Calculated properties

compound; space group; method; result
cubic Ga27As26N; F-43m; r²SCAN; "mass density 5.32 g/cc; signed distance to the hull of all other phases (positive above) 34 meV/atom; cohesive energy (E_coh) 3.32 eV per atom"
CeMg2Si2; P4/mmm; r²SCAN; "mass density 3.89 g/cc; signed distance to the hull of all other phases (positive above) -17 meV/atom; cohesive energy (E_coh) 3.83 eV per atom; total DOS at the Fermi energy 0.51 per eV per atom"
cubic OsSc2Li; Fm-3m; r²SCAN; "mass density 6.91 g/cc; cohesive energy (E_coh) 4.76 eV per atom; total DOS at the Fermi energy 0.716 per eV per atom"
rhombohedral CuSr2O2Br; R-3m; r²SCAN; "mass density 4.36 g/cc; signed distance to the hull of all other phases (positive above) -5 meV/atom; cohesive energy (E_coh) 4.70 eV per atom"
cubic PbLa3O; Pm-3m; r2SCAN+rVV10; "mass density 8.22 g/cc; signed distance to the hull of all other phases (positive above) -5 meV/atom; cohesive energy (E_coh) 5.39 eV per atom; total DOS at the Fermi energy 0.90 per eV per atom"
inverse perovskite PbBa3O; -; r2SCAN+rVV10; "mass density 6.50 g/cc; signed distance to the hull of all other phases (positive above) -66 meV/atom; cohesive energy (E_coh) 4.17 eV per atom; total DOS at the Fermi energy 0.02 per eV per atom"
cubic PdCa15S16; Im-3m; r²SCAN; "mass density 2.79 g/cc; signed distance to the hull of all other phases (positive above) 54 meV/atom; cohesive energy (E_coh) 4.86 eV per atom"
cubic Zn16S15Cl; I-43m; r²SCAN; "mass density 4.05 g/cc; signed distance to the hull of all other phases (positive above) 67 meV/atom; cohesive energy (E_coh) 3.08 eV per atom; total DOS at the Fermi energy 0.13 per eV per atom"